crystal; case; functional; Zn-O distance in the transition state (breaking bond) [Å]; magnitude of the transition state's imaginary frequency (rigid slab) [cm-1]; net Bader charge on the adsorbate in the transition state [e]; zero-point correction to the forward barrier [eV]
the reaction Zn(C2H5)(acac)* → Zn(C2H5)* + acac* on Ir(111); acac: acetylacetonate; rev-vdW-DF2; 2.32; 71; 0.11; -0.02